First-principles data

| Compound | Symmetry | experimental value | Theory | Bulk elastic modulus [GPa] |
|---|---|---|---|---|
| GeO2 | Fddd | GeO2 (rutile, P42/mnm): bulk modulus = 265 GPa (single crystal, isothermal, K' assumed 4, diamond anvil cell XRD) | PET-OMAD-S (machine-learned potential) | 176 |